DFT results

According to PBEsol with spin–orbit coupling, Rh2TaZn [I4/mmm, tetragonal] has an electrical resistivity along the a axis at 300 K of 35 μΩ·cm and an electrical resistivity along the c axis at 300 K of 5.5 μΩ·cm.
At the HSE06 level, electrons in Ba2SmNbO6 [Fm-3m] shows a max. power factor/τ (T = 300 K) of 39 ×10¹⁰ W/(m K² s), a max. power factor/τ (T = 600 K) of 76 ×10¹⁰ W/(m K² s) and a max. power factor/τ (T = 900 K) of 110 ×10¹⁰ W/(m K² s).
According to r²SCAN+U, MnSnF6 [Fm-3m] (remark: has imaginary modes; without LO-TO splitting) has an ω_max(Γ) of 618 cm-1.
According to HSE06 with spin–orbit coupling, valence-band holes in Mo2S6W [P3m1, trigonal] has a Seebeck coefficient at 600 K and a carrier concentration of 1e+18 cm⁻³ of 545 μV/K, a Seebeck coefficient at 600 K and a carrier concentration of 1e+19 cm⁻³ of 348 μV/K, a Seebeck coefficient at 600 K and a carrier concentration of 1e+20 cm⁻³ of 168 μV/K and a Seebeck coefficient at 600 K and a carrier concentration of 1e+21 cm⁻³ of 52 μV/K.